Computed values

At the r2SCAN+rVV10 level, the reaction Si-H* + MoCl5 → Si-Cl* + MoHCl4 on β-Si3N4(0001) slab with coverages of 6.0 nm⁻² for Si-H and 6.0 nm⁻² for NH (1.50 nm² cell) shows a length of the new Si-Cl bond in the product of 2.09 Å.
At the transition-state theory on rev-vdW-DF2//r2SCAN+rVV10 level, HfCl4 adsorbed on a full inhibitor layer of (dimethylamino)trimethylsilane (bound by SiMe3(NMe2) → SiC3H9* + C2H6N*; 0.7 per nm²) on dried amorphous SiO2, with strained, exposed Si and 1.4 free OH per nm² (1.45 nm² cell) (remark: not checked against measurements; one patch of a glass that a learned potential made; the slab has a lower form; with estimated vibrations) shows a Arrhenius activation energy of molecular desorption (250 °C) of 0.72 eV, a log10 of the rate constant of molecular desorption in s⁻¹ (150 °C) of 9.5, a log10 of the rate constant of molecular desorption in s⁻¹ (250 °C) of 11.2 and a log10 of the rate constant of molecular desorption in s⁻¹ (350 °C) of 12.3.
At the transition-state theory on rev-vdW-DF2//r2SCAN+rVV10 level, the reaction [C6H9]* + RuO4 → [C6H9]O2RuO2* at a full inhibitor layer of 1-hexyne (bound by BuCCH → C6H9* + ½ H2; 6.3 per nm²), less one molecule per cell, on bare Ru(0001) (1.57 nm² cell, gas at 10 Pa) (remark: not checked against measurements; from a constrained structure, not a true saddle; the adsorbed precursor is ionized, so this holds only at about one per cell; the rate leaves out the wait in a deeper state, so may be far too fast; the top may be a constrained point on the way into the layer; with estimated vibrations) shows a Arrhenius activation energy of the reaction from the adsorbed state (250 °C) of 0.38 eV and a log10 of the rate constant of the reaction from the adsorbed state in s⁻¹ (250 °C) of 8.4.
At the optB88-vdW//r2SCAN+rVV10 level, the reaction [C6H6N]* + MoCl5 → Cl* + [C6H6N]MoCl4* at a full inhibitor layer of aniline (bound by aniline → C6H6N* + ½ H2; 3.9 per nm²) on Cu (100), bare (1.01 nm² cell) (remark: not checked against measurements) shows a reaction energy (from the separated reactants to the adsorbed products) of -1.64 eV.
At the r2SCAN+rVV10 level, the reaction C8H11O2Si* + H* → C6H6 + C2H6O2Si* at a full inhibitor layer of trimethoxy(phenyl)silane (bound by SiPh(OMe)3 + H* → SiC8H11O2* + CH4O; 2.5 per nm²) on amorphous HfO2 with 6.7 OH per nm² (1.19 nm² cell) (remark: this method missed its lab check on layers' densities and losses; one patch of a glass that a learned potential made; other bonds change too) shows an activation barrier of 1.74 eV, a reaction energy (to the adsorbed products) of -0.40 eV, a reaction energy (to the separated products) of -0.08 eV and a desorption energy of the gaseous product of 0.32 eV.
At the r2SCAN+rVV10 level, bis(cyclopentadienyl)ruthenium adsorbed on wurtzite ZnO(0001) surface hydroxylated with 5.6 OH/nm² at bridging sites (1.08 nm² cell) (remark: the polar slab has an unscreened field) shows a change in the cell's dipole moment on adsorption (positive if its positive end points outward) of 0.02 e Å, a zero-point correction to the adsorption energy of 0.02 eV and a harmonic entropy of adsorption (250 °C, 1 bar) of -156 J/(mol K).
According to transition-state theory on r2SCAN+rVV10, MoO2Cl2 adsorbed on a full inhibitor layer of butanal (bound by butanal → C4H7O* + ½ H2; 6.1 per nm²), less one molecule per cell, on Co (0001), bare (1.47 nm² cell, gas at 10 Pa) (remark: not checked against measurements; it binds more strongly between the inhibitors; the reference layer relaxed to a lower form; with estimated vibrations) has a log10 of the equilibrium fractional coverage by the intact molecule, ignoring reactions (400 °C) of -10.1.
According to r2SCAN+rVV10, the reaction Ru(acac)2(CO)2 → Ru(acac)(CO)2* + acac* (Ru(acac)2(CO)2 = bis(acetylacetonato)dicarbonylruthenium) on bare TiN(100) (1.78 nm² cell) (remark: not checked against measurements) has a reaction energy (from the separated reactants to the adsorbed products) of -4.28 eV.
At the transition-state theory on HSE06-D3(BJ)//r2SCAN+rVV10 level, the reaction HfCl4 → HfCl3* + Cl* at a full inhibitor layer of (dimethylamino)trimethylsilane (bound by SiMe3(NMe2) → SiMe3(NMe2)*; 0.9 per nm²) on a-Al2O3 (F coverage: 7.2 nm⁻²) (1.11 nm² cell, gas at 10 Pa) (remark: not checked against measurements; from a constrained structure, not a true saddle; one patch of a glass that a learned potential made; the slab has a lower form; with estimated vibrations) shows a log10 of the rate constant of the reaction from the adsorbed state in s⁻¹ (250 °C) of 6.5.
According to r2SCAN+rVV10, the reaction [C6H13S]* + MoO2Cl2 → Cl* + [C6H13S]MoO2Cl* at a full inhibitor layer of hexanethiol (bound by HexSH → C6H13S* + ½ H2; 5.9 per nm²) on Mo (110), bare (1.54 nm² cell) (remark: not checked against measurements; other bonds change too) has a reaction energy (from the separated reactants to the adsorbed products) of -2.77 eV and a reaction energy (from the separated reactants to the separated products) of 1.10 eV.
According to transition-state theory on r2SCAN+rVV10 (no better than guessing on published processes), the initial uptake of MoCl5 with no inhibitor on bare Mo(110) versus 4H-SiC(0001), with one H on each top Si atom (precursor at 10 Pa) (remark: this method missed its lab check on sticking probabilities; first steps on ideal surfaces, not a film's selectivity; the limits are for a further step that takes 1 s or no time; this approach missed its lab check on selectivity; uptake on H-terminated SiC is rough; uptake on Mo(110) may be too high) has a lower limit of log10 of the uptake rate on Mo(110) over that on H-terminated SiC (250 °C) of 16.0, a lower limit of log10 of the uptake rate on Mo(110) over that on H-terminated SiC (400 °C) of 13.4, a lower limit of log10 of the uptake rate on Mo(110) over that on H-terminated SiC (550 °C) of 11.8, a upper limit of log10 of the uptake rate on Mo(110) over that on H-terminated SiC (250 °C) of 20.3, a upper limit of log10 of the uptake rate on Mo(110) over that on H-terminated SiC (400 °C) of 16.8 and a upper limit of log10 of the uptake rate on Mo(110) over that on H-terminated SiC (550 °C) of 14.5.
According to r2SCAN+rVV10, the reaction AlEt3 → C6H14Al* + H* (by C-H scission; AlEt3 = triethylaluminium) at a full inhibitor layer of butanethiol (bound by BuSH → C4H9S* + ½ H2; 6.1 per nm²) on W (110), bare (1.48 nm² cell) (remark: not checked against measurements; from a constrained structure, not a true saddle) has a transition-state energy (relative to the separated reactants) of 3.16 eV, an activation barrier (from the adsorbed state) of 3.68 eV and a shift of the transition-state energy by the inhibitor (inhibited less uninhibited surface, each at its best site) of 5.53 eV.